Calculated properties

CrTeI (Pmmn, no. 59) by r2SCAN+rVV10 → d$_{NN}$(Cr–Te) 2.72 angstrom, d$_{NN}$(Cr–I) 2.73 angstrom
Zn2VO(PO4)2 (I4cm), (100) surface, ending in half a plane of VO over O, from the bulk band edges by hybrid DFT (HSE06) → IP 8.22 eV
Al$_2$GaP$_3$ (Cc, no. 9), phosphorus antisite on the aluminum site (PAl), 4a (0.5, 0.08, 0.5) by r2SCAN with HSE06 band edges → number of unpaired electrons per defect of charge +2 0.00, number of unpaired electrons per defect of charge +1 1, number of unpaired electrons per defect of charge 0 0.00, number of unpaired electrons per defect of charge -1 1
MoRu7 (P-6m2), dilute W solute by DFT (r2SCAN) (remark: it replaces Mo; with a chemical potential of -0.29 eV for the replaced atom) → impurity solution energy relative to its pure element -0.31 eV
ScTbRb$_2$Te$_4$ (P2/m, no. 10), fluorine atom occupying a tellurium lattice site (FTe), lattice site 2m, (x, y, z) = (0.24, 0, 0.7), growth environment most conducive to this defect by r2SCAN+rVV10 with HSE06 band edges → defect formation energy with E$_F$ halfway between the VBM and CBM 0.57 eV
R-niobia, oxygen vacancy (VO), site multiplicity 4, Wyckoff letter i, coordinates 0.15, 0, 0.51 by DD-RSH-CAM (remark: further charges may be stable) → emission linewidth at room temperature for hole capture by the +1 charge state 0.65 eV
diamond (carbon), substitutional phosphorus impurity complexed with a substitutional silicon impurity (PC–SiC) by DFT (r2SCAN) → metastable ε(0/+) − E$_v$ 4.01 eV, metastable ε(−/0) − E$_v$ 4.15 eV
CsCl-type MgRh (Pm-3m), (100) surface, ending in Mg over Rh and, on the other side, ending in Rh over Mg by DFT (r2SCAN) → averaged surface energy E$_{surf}$ 1.91 J m⁻², isotropic part of the mean tensile surface stress 1.0 N/m
MgMo2O5 (Cmcm), (001) surface, ending in O over Mo by r2SCAN+U → m$_{loc}$ of the uppermost Mo sites 0.78 μ_B
Ba4B2ON4 (Cmce), B vacancy, in the growth that favours it most by r2SCAN with HSE06 band edges → defect formation energy with E$_F$ halfway between the VBM and CBM 0.66 eV
Ga$_2$Sr$_3$As$_4$ (C2/c, no. 15) by r2SCAN+rVV10 → energy above hull (E$_{hull}$) 0.0 meV per atom, cohesive energy E$_c$ 3.74 eV/atom, ρ 4.86 g cm⁻³ [experiment: density = 4.847 g/cm³ (single crystal, 200 K, calculated from X-ray cell)]
Ni$_{2.25}$Co$_{0.75}$B (Pnma, no. 62), random substitutional alloy by DFT (r2SCAN) → average sphere-integrated spin moment magnitude per Co atom 1.57 μ_B, average sphere-integrated spin moment magnitude per Ni atom 0.16 μ_B
rammelsbergite (nickel diarsenide) (Pnnm, no. 58), (100) face, As termination above Ni by DFT (r2SCAN) → surface energy σ 1.08 J m⁻²
CdHoCsTe$_3$ (Cmcm, no. 63), cadmium antisite on the cesium site (CdCs) by r2SCAN+rVV10 with HSE06 band edges → number of unpaired electrons per defect of charge +1 0.00, number of unpaired electrons per defect of charge 0 1, number of unpaired electrons per defect of charge -1 0.00
Cr$_8$P$_5$ (Amm2, no. 38), (031) face, P termination above Cr$_2$P$_2$ by DFT (r2SCAN) → E$_{vac}$ − E$_F$ 4.85 eV
BeP2 (C2/c), Ge on P's site, site 4e at 0 0.56 0.25 by r2SCAN with HSE06 band edges → number of unpaired electrons per defect of charge 0 1, number of unpaired electrons per defect of charge -1 0.00
hexagonal lanthanum(III) oxide, silicon atom occupying a lanthanum lattice site complexed with a silicon atom occupying a lanthanum lattice site (SiLa–SiLa) by hybrid DFT (HSE06) (remark: the host may rearrange around Si_La–Si_La(-2); shallow levels aren't counted) → lowest stable charge state -2 e
fergusonite yttrium niobate (C2/c, no. 15), chlorine atom occupying an oxygen lattice site (ClO), 8f (0.16, 0.29, 0.66), growth conditions giving the lowest defect formation energy by r2SCAN with HSE06 band edges (remark: further charges may be stable) → formation energy (charge +1, Fermi level at VBM) -1.36 eV, formation energy (charge 0, Fermi level at VBM) 2.46 eV, formation energy (charge -1, Fermi level at VBM) 6.60 eV
Pd$_2$Mg$_5$ (P6$_3$/mmc, no. 194), (10$\bar{1}$0) face, Mg termination above 2 Pd by DFT (r2SCAN) → E$_{vac}$ − E$_F$ 3.85 eV
FeV$_2$Ge (Ama2, no. 40), (100) face, a half layer of V termination above VFeGe by DFT (r2SCAN) → direction-averaged surface stress (tensile positive) 1.5 N/m
kermesite (antimony oxysulfide), vanadium atom occupying an antimony lattice site, site multiplicity 2, Wyckoff letter i, coordinates 0.04, 0.67, 0.13 by r2SCAN+rVV10 with HSE06 band edges (remark: further charges may be stable) → number of unpaired electrons per defect of charge +2 0.00, number of unpaired electrons per defect of charge 0 2
GaAg$_3$Ba$_4$ (Pmm2, no. 25), (001) face, Ba termination above Ga by DFT (r2SCAN) → E$_{vac}$ − E$_F$ 2.07 eV
defect chalcopyrite zinc gallium telluride, (001) face, a half layer of Ga termination above 2 Te, from the bulk band edges by hybrid DFT (HSE06) → EA 3.47 eV
CuAu-I ordered InGaAs2 (P-4m2), C on As's site next to Sn on In's site, an ordered alloy by hybrid DFT (HSE06) → net spin moment at charge 0 0 μ_B